Hf₂Si₂TeS (P4mm, no. 99) by rev-vdW-DF2 (remark: doubtful: it includes the strain energy of another functional's geometry) => E_mix (ref. HfSiS and HfSiTe, both P4/nmm) 35.34 meV per atom